{"formula": "MoO3 (molybdic anhydride)", "sg": "P21, #4", "measured": "MoO3 (Pnma): formation enthalpy = -746.1 kJ/mol (298 K)", "xc": "DFT-r2SCAN", "formation energy [eV per atom]": -2.1}
{"formula": "HgZn2BeO4", "sg": "Pmn21, #31", "xc": "DFT-HSE06", "formation energy [eV per atom]": -1.5}
{"formula": "H8Si9C4O15F6", "sg": "P1, #1", "xc": "DFT-r2SCAN", "formation energy [eV per atom]": -2.3}
{"formula": "TlMg7ScSi7F48", "sg": "P1, #1", "xc": "DFT-r2SCAN", "formation energy [eV per atom]": -3.5}
{"formula": "SrCaCo(PO4)2", "sg": "P-1, #2", "xc": "r2SCAN+U", "formation energy [eV per atom]": -2.8}
{"formula": "GdAgHg7Cd3Te4Se8", "sg": "P1, #1", "xc": "r2SCAN+rVV10", "formation energy [eV per atom]": -0.4}
{"formula": "marcasite lithium superoxide", "xc": "r2SCANh", "formation energy [eV per atom]": -1.0}
{"formula": "AgS2", "sg": "C2/m", "xc": "r2SCAN+rVV10", "formation energy [eV per atom]": 0.0}